DFT results

Compound	Space group	System	Method	Remark	Result	experiment
Ni3Sn2Sb2	C2/m, No. 12	Si replacing Sb, (001) biaxial strain ε_∥ = -1% (ordered-cell indexing), 25% Si	PBE	-	N(E) within ~0.4 eV of E_F 0.411 states/eV per atom	-
chromium gallium carbide MAX phase(10-10) surface	P63/mmc, No. 194	film thickness 4.9 Å	r2SCAN	-	N(E) within ~0.2 eV of E_F 0.694 states/eV per atom; spin polarisation of the electronic states near the Fermi level -5.42 %; maximum atom-resolved spin moment 1.731 Bohr magnetons	-
cobalt disilicide	R-3m, No. 166	Pd replacing Co, -1% biaxial strain in the (111) plane, 1/8 doping	PBEsol	-	N(E) within ~0.4 eV of E_F 0.313 states/eV per atom	-
Ge4Si3C	R3m, No. 160	neutral vacant Ge site (site 4 of 4), 32-atom supercell	PBEsol	-	N(E) within ~0.4 eV of E_F 0.232 states/eV per atom	-
SbGe2	P2, No. 3	-	PBEsol	-	mean Ge–neighbor distance (6 nearest neighbors) 2.799 Å	-
Hf2TiSnS8	-	two-dimensional crystal	HSEsol	-	computed band gap E_g 1.40 eV	-
Hf3ZrN4	P4/mmm, No. 123	C replacing N (next to 2 Hf and 4 Zr), site fraction 1/16	r2SCAN	-	energy of substitution 1.35 eV	-
zinc-blende SiGe	F-43m	(110) surface, 7.9 Å film, hydrogen-capped	PBEsol	-	E_vac − E_VBM 4.56 eV	-
NbSiC2(11-20) surface	R3m, No. 160	film thickness 9.6 Å	PBE	-	Fermi-level density of states 0.292 states/eV per atom	-
WMoGe2Si2	C2/m	(100) surface, 16.0 Å film	PBEsol	-	electron work function 4.50 eV	-
TaCu	R-3m	(11-20) surface, 8.4 Å film	WC	-	electron work function 3.47 eV	-
wurtzite aluminium nitride(10-10) surface	P63mc, No. 186	film thickness 10.8 Å	PBEsol	-	specific surface energy 2.33 J m⁻²	-
CoPdGe2	P21	(001) surface, 4.9 Å film	PBEsol	-	electron work function 4.68 eV	-
nickel monosilicide	-	film with its surfaces parallel to the (001) planes, about 8 Å thick, with aluminum in place of the outermost silicon	PBE	-	average nearest-neighbor distance 2.286 Å; distance between the outermost atomic planes 7.267 Å; substituent–host nearest-neighbor distance in the film 2.341 Å	-
orthorhombic strontium tin oxide(0 0 1) surface	Pnma, No. 62	film thickness 11.6 Å	PBE	-	average nearest-neighbor distance 2.146 Å; height difference between the highest and lowest nuclei in the film 10.70 Å; shortest interatomic distance d_min 1.970 Å	-
Ga2SeS	Cm, No. 8	two-dimensional crystal, 4 layers thick	PBE+D3(BJ)	doubtful	E_vac − E_VBM 5.09 eV	-
In4AlGaN6	Cm	-	r2SCAN+rVV10	-	formation energy -0.46 eV/atom	-
Pb2HfTiO6	P4/mmm, No. 123	-	PBEsol	-	formation energy -2.51 eV/atom	-
Si3CGe2	P3m1, No. 156	neutral vacant Si site (next to 4 Ge), 24-atom supercell	PBEsol	-	mean radial shift ⟨Δr⟩ of the defect's first neighbours (negative if inward) -0.390 Å; maximum host-atom displacement 0.409 Å	-
Mg2Sn5GeO8	Pm, No. 6	-	PBEsol	-	volume 14.9 A^3/atom	-
Ti2Pt2SiGe	P-4m2, No. 115	neutral Pt antisite on the Ti site (site 1 of 2), 24-atom supercell	LDA	-	mean radial shift ⟨Δr⟩ of the defect's first neighbours (negative if inward) 0.074 Å; maximum host-atom displacement 0.113 Å	-
wurtzite aluminum monophosphide	-	-	r2SCAN	-	computed min. direct gap 2.930 eV	AlP (F-43m): smallest direct gap = 3.6 eV (298 K)
ScTaGe4(1 1 0) surface	F222, No. 22	film thickness 4.4 Å	r2SCAN	doubtful: it includes the strain energy of another functional's geometry	specific surface energy 1.11 J m⁻²	-
Co2Al3	C2/m	(100) surface, 3.7 Å film	r2SCAN	-	electron work function 4.00 eV	-
3C-carborundum	-	In replacing Si, site fraction 1/16	PBE	doubtful	total spin moment per cell 0.259 Bohr magnetons; maximum atom-resolved spin moment 0.012 Bohr magnetons	-
ScBS3	I-4m2, No. 119	-	MACE-MPA-0 (machine-learned potential)	-	formation energy -0.94 eV/atom	-
Ti2SiGe3(1 0 0) surface	C2, No. 5	film thickness 4.3 Å	r2SCAN	-	N(E) within ~0.2 eV of E_F 0.712 states/eV per atom	-
TaTiO4(0 1 0) surface	Cmmm, No. 65	film thickness 3.4 Å	PBE	-	computed band gap E_g 0.29 eV	-
Mg3Zn2O5	C2/m	-	PBE	-	volume 9.8 A^3/atom	-
CdHgS2(1 0 0) surface	Pmn21, No. 31	film thickness 8.3 Å	HSE06@PBE	-	computed min. direct gap 2.247 eV	-
zirconium(IV) telluride	P-3m1, No. 164	neutral Te interstitial, 27-atom supercell	r2SCAN	-	N(E) within ~0.4 eV of E_F 0.421 states/eV per atom	-
HfZrSe4(0 1 0) surface	P21/m, No. 11	film thickness 7.9 Å	HSE06@PBE	-	computed min. direct gap 1.789 eV	-